r2SCAN ΔSCF on r2SCAN+rVV10 geometries run on Ru(0001), with a quarter layer of O in hcp hollows (2×2), surface Ru atom (bonded to H, O and 9 Ru; 1.1 Å below the adsorbate-free surface's top heavy atom; one of 2 alike) beside reacted HBr (split into Br (on Ru) and H (on Ru)), coverage 0.99 per nm² (remark: other products may be lower) finished: Ru 3d5/2 XPS peak position on a Fermi-referenced binding-energy scale calibrated with one measured line = 280.08 eV, Ru 3d5/2 CLS relative to the substrate component = 0.09 eV, initial-state part of BE(Ru 3d5/2) − BE(substrate Ru 3d5/2) = 0.15 eV, screening component of the substrate-referenced ruthenium 3d5/2 binding-energy shift = -0.06 eV
r2SCAN ΔSCF on r2SCAN+rVV10 geometries run on bare RuAl(110), surface Ru atom (bonded to 6 Al and 4 Ru, and to Ti and I of the adsorbate; 0.2 Å above the adsorbate-free surface's top heavy atom) beside intact adsorbed TiI4, coverage 1.00 per nm² (remark: its lab check passed, but had no case like this; partly dissociated, with a bond stretched by over 18%; its calibration, in a metal, may not carry over; at best metastable, as a reacted form is lower) finished: Ru 3d5/2 XPS peak position on a Fermi-referenced binding-energy scale calibrated with one measured line = 279.00 eV